Simulation summary

r2SCAN on HSE06 geometries predicts that the Al_Hf-H_i associate in ferroelectric orthorhombic hafnium oxide (charge -1, spin 1/2, about C1 symmetry, nucleus: O with 4 Hf at 2.10 to 2.27 Å, 2.27 Å from the atom with the most spin) (remark: this charge is never the stable one; the electron may be partly the host's own) has a N↑ − N↓ in the atom's Voronoi cell of 0.090 electrons.